Computed values

Crystal, Symmetry, Theory, Result
Br2SeSn2, R-3m, rev-vdW-DF2, net moment 0.00 μB per atom
Al6CSiTi2, R-3m, "r2SCAN, from the optical spectrum", plasma energy of the free electrons 6.34 eV
spinel Al2HgS4, -, DFT (r2SCAN), "hole mass in the heaviest direction 0.70 mₑ; holes' distance to the next band at their edge 0.00 eV; least vertical distance from the electrons' band to the next, near its edge 0.37 eV; holes' least distance to the next band, among the states near their edge 0.00 eV; distance from the electrons' edge to the other spin's 0.00 eV; distance from the holes' edge to the other spin's 0.00 eV"
BaKP, F-43m, hybrid DFT (HSE06), calculated least direct gap 2.00 eV